Simulation summary

B₃P₂As [I-4m2], +1% uniaxial strain along [100] | GFN1-xTB (tight binding) | effective mass of electrons: 0.44 m₀
NiCo₂Fe₃ [P4/mmm], +1.5% biaxial strain in the (001) plane | DFT-PBE | net magnetization: 2.07 μ_B/atom
ordered Ge₀.₅Si₀.₅O₂ [P-42₁m], +0.5% uniaxial strain along [001] | DFT-PBEsol | lowest zone-center optical phonon frequency (negative if imaginary): 187.1 cm-1 | one-third of the trace of the high-frequency dielectric tensor: 3.908 | direction-averaged n(0): 1.977 | optical anisotropy Δn (ne − no): 0.073
zinc-blende NbN [F-43m] | PET-OMAD-S (machine-learned potential) | E_f: -0.86 eV atom⁻¹ [measured: NbN (phase not stated): formation enthalpy = -236.4 kJ/mol (298.15 K)]